Calculated properties

According to r2SCAN-D4/SMD//B3LYP-D4 with no outer waters, the aqueous conversion of [Hf(C4H6NO4)(OH)3(H2O)2] (distorted octahedral, singlet, ligand bound by 1 carboxyl O, protonated at amine N) to [Hf(C4H6NO4)(OH)3(H2O)] (octahedral, singlet, ligand bound by 2 carboxyl O, protonated at amine N) (balanced by liquid water; ligand, in any protonation state: L-aspartate) (remark: not checked against measurements) has a standard Gibbs free energy change at 25 °C of 12.8 kJ/mol.
According to r2SCAN-D4/SMD//B3LYP-D4 with no outer waters, the aqueous conversion of [Cu(C6H18N4)]⁺ (roughly tetrahedral, singlet, ligand bound by 4 amine N) to [Cu(C6H18N4)(H2O)]⁺ (tetrahedral, singlet, ligand bound by 3 amine N) (balanced by liquid water; ligand, in any protonation state: triethylenetetramine) (remark: not checked against measurements) has a standard Gibbs free energy change at 25 °C of 31.2 kJ/mol.
According to r2SCAN-D4/SMD//B3LYP-D4 with no outer waters, the aqueous conversion of [TaO(C2H4NO2)2(OH)2]⁻ (pentagonal bipyramidal, singlet, ligand bound by 2 amine N and 2 carboxyl O) to [TaO(C2H4NO2)(C2H5NO2)(OH)3]⁻ (octahedral, singlet, ligand bound by 2 carboxyl O, protonated at amine N) (balanced by liquid water; ligand, in any protonation state: glycinate) (remark: not checked against measurements) has a standard Gibbs free energy change at 25 °C of 10.2 kJ/mol.
According to PBE0-D3(BJ)/SMD//B3LYP-D4 with no outer waters, the aqueous conversion of [Mn(H3SiO4)2(H2O)4] (octahedral, sextet, ligand bound by 2 O, protonated at O ×6) to [Mn(H3SiO4)2(H2O)2] (tetrahedral, sextet, ligand bound by 2 O, protonated at O ×6) (balanced by liquid water; ligand, in any protonation state: silicate) (remark: not checked against measurements) has a standard Gibbs free energy change at 25 °C of 6.4 kJ/mol.
According to r2SCAN-D4/SMD//B3LYP-D4 with no outer waters, the aqueous conversion of [Ce(C6H5O7)(OH)(H2O)4] (square antiprismatic, singlet, ligand bound by 1 alcohol O and 2 carboxyl O, protonated at carboxyl O) to [Ce(C6H5O7)(OH)(H2O)3] (capped octahedral, singlet, ligand bound by 1 alcohol O and 2 carboxyl O, protonated at carboxyl O) (balanced by liquid water; ligand, in any protonation state: citrate) (remark: not checked against measurements) has a standard Gibbs free energy change at 25 °C of 2.3 kJ/mol.
At the LC-ωPBE-D3(BJ)/SMD//B3LYP-D4 with no outer waters level, the aqueous conversion of [Fe(C5H7O2)(OH)(H2O)2] (distorted trigonal bipyramidal, quintet, ligand bound by 2 carbonyl O) to [Fe(C5H7O2)(OH)(H2O)] (tetrahedral, quintet, ligand bound by 2 carbonyl O) (balanced by liquid water; ligand, in any protonation state: acetylacetonate) (remark: not checked against measurements) shows a standard Gibbs free energy change at 25 °C of -3.9 kJ/mol.
At the PBE0-D3(BJ)/SMD//B3LYP-D4 with no outer waters level, the aqueous conversion of [Hf(C2H3NO2)(OH)4]²⁻ (distorted octahedral, singlet, ligand bound by 1 O on N and 1 carbonyl O) to [Hf(C2H4NO2)(OH)5]²⁻ (pentagonal bipyramidal, singlet, ligand bound by 1 O on N and 1 carbonyl O, protonated at amide N) (balanced by liquid water; ligand, in any protonation state: acetohydroxamate) (remark: not checked against measurements) shows a standard Gibbs free energy change at 25 °C of 17.5 kJ/mol.
At the ωB97M-V/SMD//B3LYP-D4 with no outer waters level, the aqueous conversion of [Hg(SO4)2(H2O)4]²⁻ (octahedral, singlet, ligand bound by 2 sulfuryl O) to [Hg(SO4)2(H2O)2]²⁻ (seesaw, singlet, ligand bound by 2 sulfuryl O) (balanced by liquid water; ligand, in any protonation state: sulfate) (remark: not checked against measurements) shows a standard Gibbs free energy change at 25 °C of -5.8 kJ/mol.
At the ωB97M-V/SMD//B3LYP-D4 with 12 explicit outer waters and a learned potential's vibrations level, the aqueous conversion of [Pb(C3H3O4)(H2O)3]⁺ (seesaw, singlet, ligand bound by 1 carboxyl O, protonated at carboxyl O) to [Pb(C3H3O4)(H2O)5]⁺ (trigonal prismatic, singlet, ligand bound by 1 carboxyl O, protonated at carboxyl O) (balanced by liquid water; ligand, in any protonation state: malonate) (remark: not checked against measurements; unsure by about 10 kJ/mol) shows a standard Gibbs free energy change at 25 °C of 6.0 kJ/mol.
At the ωB97M-V/SMD//B3LYP-D4 with no outer waters level, the aqueous conversion of [As(H2PO4)2(OH)4]⁻ (octahedral, singlet, ligand bound by 2 phosphoryl O, protonated at phosphoryl O ×4) to [AsO(HPO4)(H2PO4)(OH)]⁻ (tetrahedral, singlet, ligand bound by 2 phosphoryl O, protonated at phosphoryl O ×3) (balanced by liquid water; ligand, in any protonation state: phosphate) (remark: not checked against measurements) shows a standard Gibbs free energy change at 25 °C of 3.1 kJ/mol.
According to LC-ωPBE-D3(BJ)/SMD//B3LYP-D4 with no outer waters, the aqueous conversion of [La(C2H3O2)2(H2O)5]⁺ (distorted capped square antiprismatic, singlet, ligand bound by 4 carboxyl O) to [La(C2H3O2)2(H2O)7]⁺ (capped square antiprismatic, singlet, ligand bound by 2 carboxyl O) (balanced by liquid water; ligand, in any protonation state: acetate) (remark: not checked against measurements) has a standard Gibbs free energy change at 25 °C of 24.8 kJ/mol.
According to LC-ωPBE-D3(BJ)/SMD//B3LYP-D4 with no outer waters, the aqueous conversion of [Fe(C6H5O7)(OH)(H2O)2]²⁻ (octahedral, quintet, ligand bound by 1 alcohol OH and 2 carboxyl O, protonated at coordinated alcohol O) to [Fe(C6H5O7)(OH)(H2O)3]²⁻ (octahedral, quintet, ligand bound by 1 alcohol OH and 1 carboxyl O, protonated at coordinated alcohol O) (balanced by liquid water; ligand, in any protonation state: citrate) (remark: not checked against measurements) has a standard Gibbs free energy change at 25 °C of 34.2 kJ/mol.
At the LC-ωPBE-D3(BJ)/SMD//B3LYP-D4 with no outer waters level, the aqueous conversion of [AsO(C2H3O2)2(OH)2]⁻ (trigonal bipyramidal, singlet, ligand bound by 2 carboxyl O) to [AsO2(C2H3O2)2]⁻ (tetrahedral, singlet, ligand bound by 2 carboxyl O) (balanced by liquid water; ligand, in any protonation state: acetate) (remark: not checked against measurements) shows a standard Gibbs free energy change at 25 °C of 11.5 kJ/mol.
At the ωB97M-V/SMD//B3LYP-D4 with 12 explicit outer waters and a learned potential's vibrations level, the aqueous conversion of [Zr(H3SiO4)2(H2O)6]²⁺ (square antiprismatic, singlet, ligand bound by 2 O, protonated at O ×6) to [Zr(H3SiO4)2(H2O)5]²⁺ (pentagonal bipyramidal, singlet, ligand bound by 2 O, protonated at O ×6) (balanced by liquid water; ligand, in any protonation state: silicate) (remark: not checked against measurements; unsure by about 10 kJ/mol) shows a standard Gibbs free energy change at 25 °C of 38.0 kJ/mol.
According to ωB97M-V/SMD//B3LYP-D4 with no outer waters, the aqueous conversion of [Al(C2H4NO2)(H2O)4]²⁺ (octahedral, singlet, ligand bound by 1 amine N and 1 carboxyl O) to [Al(C2H5NO2)(OH)(H2O)3]²⁺ (trigonal bipyramidal, singlet, ligand bound by 1 carboxyl O, protonated at amine N) (balanced by liquid water; ligand, in any protonation state: glycinate) (remark: not checked against measurements) has a standard Gibbs free energy change at 25 °C of 22.5 kJ/mol.
According to ωB97M-V/SMD//B3LYP-D4 with 12 explicit outer waters and a learned potential's vibrations, the aqueous conversion of [Bi(C2H4NO2)(OH)(H2O)4]⁺ (capped trigonal prismatic, singlet, ligand bound by 1 amine N and 1 carboxyl O) to [Bi(C2H4NO2)(OH)(H2O)2]⁺ (square pyramidal, singlet, ligand bound by 1 amine N and 1 carboxyl O) (balanced by liquid water; ligand, in any protonation state: glycinate) (remark: not checked against measurements; unsure by about 10 kJ/mol) has a standard Gibbs free energy change at 25 °C of 1.0 kJ/mol.
According to ωB97M-V/SMD//B3LYP-D4 with no outer waters, the aqueous conversion of [Hf(C4H3O5)(OH)(H2O)3] (distorted capped octahedral, singlet, ligand bound by 1 alcohol O and 2 carboxyl O) to [Hf(C4H4O5)(OH)2(H2O)2] (pentagonal bipyramidal, singlet, ligand bound by 1 alcohol OH and 2 carboxyl O, protonated at coordinated alcohol O) (balanced by liquid water; ligand, in any protonation state: L-malate) (remark: not checked against measurements) has a standard Gibbs free energy change at 25 °C of -3.9 kJ/mol.
At the r2SCAN-D4/SMD//B3LYP-D4 with no outer waters level, the aqueous conversion of [Cu(C5H10NO2S)(H2O)3]⁺ (octahedral, doublet, ligand bound by 1 amine N, 1 carboxyl O and 1 thioether S) to [Cu(C5H10NO2S)(H2O)4]⁺ (octahedral, doublet, ligand bound by 1 amine N and 1 carboxyl O) (balanced by liquid water; ligand, in any protonation state: L-methioninate) (remark: not checked against measurements) shows a standard Gibbs free energy change at 25 °C of 17.7 kJ/mol.
At the LC-ωPBE-D3(BJ)/SMD//B3LYP-D4 with no outer waters level, the aqueous conversion of [Fe(H3SiO4)(OH)(H2O)4] (octahedral, quintet, ligand bound by 1 O, protonated at O ×3) to [Fe(H3SiO4)(OH)(H2O)2] (tetrahedral, quintet, ligand bound by 1 O, protonated at O ×3) (balanced by liquid water; ligand, in any protonation state: silicate) (remark: not checked against measurements) shows a standard Gibbs free energy change at 25 °C of -18.3 kJ/mol.
At the ωB97M-V/SMD//B3LYP-D4 with no outer waters level, the aqueous conversion of [VO(SO4)(H2O)4] (distorted octahedral, doublet, ligand bound by 1 sulfuryl O) to [VO(SO4)(H2O)3] (octahedral, doublet, ligand bound by 2 sulfuryl O) (balanced by liquid water; ligand, in any protonation state: sulfate) (remark: not checked against measurements) shows a standard Gibbs free energy change at 25 °C of 0.7 kJ/mol.
According to ωB97M-V/SMD//B3LYP-D4 with no outer waters, the aqueous conversion of [Ce(C6H15NO3)(H2O)5]³⁺ (capped square antiprismatic, doublet, ligand bound by 3 alcohol OH and 1 amine N, protonated at coordinated alcohol O ×3) to [Ce(C6H15NO3)(H2O)6]³⁺ (bicapped square antiprismatic, doublet, ligand bound by 3 alcohol OH and 1 amine N, protonated at coordinated alcohol O ×3) (balanced by liquid water; ligand, in any protonation state: triethanolamine) (remark: not checked against measurements) has a standard Gibbs free energy change at 25 °C of 14.8 kJ/mol.
At the LC-ωPBE-D3(BJ)/SMD//B3LYP-D4 with no outer waters level, the aqueous conversion of [LaCl2(OH)(H2O)4] (distorted pentagonal bipyramidal, singlet) to [LaCl2(OH)(H2O)6] (tricapped trigonal prismatic, singlet) (balanced with H2O(l)) (remark: not checked against measurements) shows a standard Gibbs free energy change at 25 °C of 20.4 kJ/mol.
According to LC-ωPBE-D3(BJ)/SMD//B3LYP-D4 with no outer waters, the aqueous conversion of [Zr(C5H8NO2)(OH)3(H2O)] (distorted octahedral, singlet, ligand bound by 1 amine N and 1 carboxyl O) to [Zr(C5H8NO2)(OH)3(H2O)2] (pentagonal bipyramidal, singlet, ligand bound by 1 amine N and 1 carboxyl O) (balanced by liquid water; ligand, in any protonation state: L-prolinate) (remark: not checked against measurements) has a standard Gibbs free energy change at 25 °C of 35.8 kJ/mol.
At the ωB97M-V/SMD//B3LYP-D4 with no outer waters level, the aqueous conversion of [Ta(C6H12NO3)(OH)2] (distorted octahedral, singlet, ligand bound by 3 alcohol O and 1 amine N) to [Ta(C6H13NO3)(OH)3] (pentagonal bipyramidal, singlet, ligand bound by 2 alcohol O, 1 alcohol OH and 1 amine N, protonated at coordinated alcohol O) (balanced by liquid water; ligand, in any protonation state: triethanolamine) (remark: not checked against measurements) shows a standard Gibbs free energy change at 25 °C of 25.8 kJ/mol.